| Crystal | Space group | System | Theory | Remark | Distance from the Cu atom to its nearest neighbour, F (charge +4) [Å] | Displacement of the Cu atom from the lattice site (charge +4) [Å] | Distance from the Cu atom to its nearest neighbour, F (charge +1) [Å] | Displacement of the Cu atom from the lattice site (charge +1) [Å] | Distance from the Cu atom to its nearest neighbour, F (charge 0) [Å] | Displacement of the Cu atom from the lattice site (charge 0) [Å] |
|---|---|---|---|---|---|---|---|---|---|---|
| orthorhombic YF3 | No. 62 | copper incorporated on the yttrium sublattice (Cu_Y) | HSE06 hybrid DFT | this charge state isn't settled | 1.87 | 0.79 | 1.83 | 0.61 | 1.84 | 0.56 |